First-principles data

[DFT (r2SCAN)] Al6Fe5 (space group Immm): theoretical density = 5.02 g cm⁻³, energy above the lowest-energy combination of other phases = 48 meV atom⁻¹, cohesive energy per atom = 4.28 eV/atom, electronic DOS g(EF) = 0.40 per eV per atom
[DFT (r2SCAN)] Au4Pd2Sr (space group I4/mmm): theoretical density = 13.46 g cm⁻³, energy above the lowest-energy combination of other phases = 18 meV atom⁻¹, cohesive energy per atom = 3.82 eV/atom, electronic DOS g(EF) = 0.33 per eV per atom
[DFT (r2SCAN)] SnCdCa (space group P-62m): theoretical density = 5.68 g cm⁻³, energy above the lowest-energy combination of other phases = 15 meV atom⁻¹, cohesive energy per atom = 2.71 eV/atom, electronic DOS g(EF) = 0.11 per eV per atom
[r2SCAN+U] TiCrO4 (space group P21/c): theoretical density = 4.55 g cm⁻³, energy above the lowest-energy combination of other phases = 50 meV atom⁻¹, electronic DOS g(EF) = 0.06 per eV per atom
[r2SCAN+D4] ZnAlF5·2H2O (space group Imma): theoretical density = 3.11 g cm⁻³, energy above the lowest-energy combination of other phases = -6 meV atom⁻¹
[DFT (r2SCAN)] scheelite-type barium tungstate (space group I41/a): theoretical density = 6.33 g cm⁻³, energy above the lowest-energy combination of other phases = -91 meV atom⁻¹, cohesive energy per atom = 6.44 eV/atom; vs experiment: density = 6.4 g/cm³ (tetragonal)
[vdW-DF3-opt2] GaSbS4 (space group P2/m): theoretical density = 4.20 g cm⁻³, energy above the lowest-energy combination of other phases = 123 meV atom⁻¹
[DFT (r2SCAN)] Sc2C (space group R-3m): theoretical density = 3.18 g cm⁻³, cohesive energy per atom = 5.80 eV/atom, electronic DOS g(EF) = 0.544 per eV per atom
[DFT (r2SCAN)] OsSr3O7 (space group P4/mbm): theoretical density = 6.12 g cm⁻³, energy above the lowest-energy combination of other phases = 71 meV atom⁻¹, cohesive energy per atom = 5.24 eV/atom
[r2SCAN+rVV10] ordered Hg0.5Cd0.5Te (space group R3m): theoretical density = 6.80 g cm⁻³, energy above the lowest-energy combination of other phases = 4 meV atom⁻¹, cohesive energy per atom = 2.10 eV/atom
[r2SCAN+rVV10] chalcopyrite ZnSiAs2 (space group I-42d): theoretical density = 4.75 g cm⁻³, energy above the lowest-energy combination of other phases = -111 meV atom⁻¹, cohesive energy per atom = 3.42 eV/atom; vs experiment: density = 4.72 g/cm³ (chalcopyrite, 298 K, X-ray)
[r2SCAN+U] olivine lithium nickel phosphate: theoretical density = 3.88 g cm⁻³, energy above the lowest-energy combination of other phases = -14 meV atom⁻¹